We ran HSE06 hybrid DFT on Cu2In2S3Te (C2, no. 5) (at 2 GPa) and found that its theoretical Eg is 1.2 eV. When NaFeS2 (I-42d, no. 122) is calculated with r2SCAN meta-GGA, the maximum site-projected spin moment is 3.485 μ_B. When MgTa2S4 (Imm2) (at 16 GPa) is calculated with SCAN, the theoretical Eg is 0.3 eV. We ran r2SCAN+SOC on Rh3Ni3Ru2Al8 (P4/mmm, no. 123) ((001) plane strained biaxially by +1%, remaining dimensions unchanged) and found that its DOS near EF (about ±0.4 eV) is 0.337 states/eV per atom, its strain energy is 3.653 meV/atom and its average in-plane stress (tensile positive) is 4.385 GPa.